First-principles data

1. a bilayer of GaSe-type GaInS2 (S-Ga-In-S from the bottom) on SnS2 with its upper layer shifted 5/12 of the cell's long diagonal from AbC CbbC stacking, sites lettered from the bottom, anions in capitals, strained to a common lattice, AbC AccA is at 1/3: r2SCAN+rVV10 (remark: not checked against measurements) energy relative to AbC AccA stacking 9.05 meV per unit cell, spacing of the atomic planes bounding the van der Waals gap 3.171 Å, ΔV (top vacuum − bottom vacuum) -396.4 mV
2. bilayer of GaSe-type Ga2SSe (Se-Ga-Ga-S from the bottom) on ZrS2 midway between AbC AccA and AbC BaaB stacking, bottom-up stacking notation, uppercase anions, strained into a commensurate 1×1 cell: r2SCAN+rVV10 (remark: not checked against measurements) energy relative to AbC AccA stacking 19.11 meV per unit cell, spacing of the atomic planes bounding the van der Waals gap 3.275 Å, ΔV (top vacuum − bottom vacuum) -151.1 mV